DFT results

The band of the symmetric Hf-N stretch of N bonded to two C and Hf (mixed with the rock of CH3 bonded to N; symmetric N-C stretch of CH3 bonded to N; one mode per cell) at the reacting site after the step La-O-H* + Hf(NMe2)4 → La-O-Hf(NMe2)3* + HNMe2 (earlier: LaCp3 binds at O-H and loses Cp as CpH, then H2O replaces the grafted group's Cp with OH, releasing CpH (twice)) on α-cristobalite SiO2(101) with a single-silanol density of 4.9 nm⁻² (1.6 nm² cell) was studied in GGA-PBEsol (remark: not checked against measurements; another conformer than in r2SCAN+rVV10; other bonds also changed, which the equation doesn't show; the product may have lower forms), where its IIR per cell (E ⊥ surface) equals 4.1 km/mol.